PuBr3-type neodymium(III) bromide was studied in r2SCAN and r2SCAN+rVV10, where its highest polar longitudinal optical phonon frequency equals 197 cm⁻¹.